{"compound": "α-cristobalite SiO2(101) with 4.9 single silanols per nm²", "system": "band of the O-H stretch of weakly hydrogen-bonded OH bonded to Si (one mode per cell) at the reacting site after the step O-Hf(OMe)3* + H2S → O-Hf(OMe)2(SH)* + MeOH (earlier: Hf(OMe)4 monomer binds at O-H and loses OMe as MeOH), 1.6 nm² cell", "method": "rev-vdW-DF2", "remark": "the product may have lower forms", "avg. bond length (stretching bonds) [angstrom]": 0.981}